Computed values

Within r2SCAN+rVV10, monoclinic Ga3BN4 (Cm, monoclinic) is found to have a ρ_calc of 5.80 g/cm³, a formation energy ΔE_cp relative to the most competing phases of 259 meV atom⁻¹ and a cohesion energy of 4.95 eV/atom. monoclinic Li12HgCd5S12 (C2, monoclinic) was studied in r2SCAN+rVV10, where its formation energy per atom equals -1.16 eV/atom. Within r2SCAN, tetragonal Pt2RhO6 (P42/mnm, tetragonal) is found to have a formation energy per atom of -0.71 eV/atom. Within r2SCAN, cubic WFe2Be (Fm-3m, cubic) (remark: the magnetic order is undecided) is found to have a maximum on-site magnetic moment of 2.01 μB, a saturation magnetic polarisation J_s of 0.00 T, an absolute spin polarisation at the Fermi level of 0.00 % and a magnetic energy difference ΔE = E_other − E_FM (lowest-energy other order) of -3 meV per magnetic atom. Within r2SCAN+rVV10, rhombohedral KSc2B2O2 (R-3m, rhombohedral) is found to have a formation energy per atom of -2.07 eV/atom. Within r2SCAN, orthorhombic PbSn3O8 (Cmmm, orthorhombic) is found to have an average volume per atom of 12.6 A^3/atom. tetragonal V6WO14 (P42/mnm, tetragonal) was studied in r2SCAN, where its ρ_calc equals 5.60 g/cm³, its cohesion energy equals 6.22 eV/atom and its electronic density of states at the Fermi level N(E_F) equals 0.21 per eV per atom. Within PET-MAD, the (10-1) surface of NiAlO2 (C2/m) is found to have a MLIP molecular adsorption energy of H2O (MLIP-relaxed structures) of -0.68 eV. monoclinic Li2MgFe2Ti5N10 (Cm, monoclinic) was studied in r2SCAN, where its magnetic moment per atom equals 0.00 μB/atom. Within r2SCAN, tetragonal Li3Zn4NbS8 (102) (P-4, tetragonal) (remark: may be polar) is found to have an E_surf of 0.60 J/m². The (22-3) surface of LiCu2SbO4 (C2/c) was studied in r2SCAN, where its E_surf equals 0.61 J/m². Within r2SCAN, hexagonal MgB (P63/mmc, hexagonal) is found to have a shear modulus μ of 59 GPa and a Young modulus of 143 GPa. Within HSE06, orthorhombic Hf2NbO2N3 (Cmcm, orthorhombic) is found to have a formation energy per atom of -2.20 eV/atom. Within r2SCAN+rVV10, tetragonal KPtGa6 (P4/mmm, tetragonal) is found to have a formation energy per atom of -0.36 eV/atom. Within HSE06, monoclinic AcNbO4 (P2/c, monoclinic) is found to have a calculated energy band gap of 5.00 eV. orthorhombic Li2HgGeO4 (Pmn21, orthorhombic) was studied in r2SCAN, where its formation energy per atom equals -1.69 eV/atom. Within PBEsol, Li6Sr2HgO6 (R-3) is found to have a bulk modulus B of 81 GPa. Within r2SCAN, tetragonal Mn2Fe2Rh5Hg3 (P4/mmm, tetragonal) (remark: the magnetic order is undecided) is found to have a maximum on-site magnetic moment of 3.87 μB, a saturation magnetic polarisation J_s of 0.00 T, an absolute spin polarisation at the Fermi level of 0.00 % and a magnetic energy difference ΔE = E_other − E_FM (lowest-energy other order) of -2 meV per magnetic atom. Within r2SCAN, orthorhombic Hf3GeSi5 (011) (Cmcm, orthorhombic) is found to have a work function Φ of 4.56 eV. monoclinic Ba2Mg2Bi3 (C2/m, monoclinic) was studied in HSE06, where its calculated direct band gap equals 0.53 eV. Within r2SCAN, Li4TlBiO6 (C2) is found to have a ρ_calc of 6.94 g/cm³, a formation energy ΔE_cp relative to the most competing phases of 10 meV atom⁻¹ and a cohesion energy of 3.84 eV/atom. Within r2SCAN+rVV10, trigonal Li3YSb2 (0001) (P-3m1, trigonal) (same orientation, cut at a different position) is found to have an E_surf of 0.78 J/m². Ca4Hf3Ta2N10 (C2/m) was studied in r2SCAN, where its magnetic moment per atom equals 0.00 μB/atom. Within HSE06+D3, trigonal BaIn2SiS6 (P31, trigonal) is found to have a calculated energy band gap of 3.35 eV.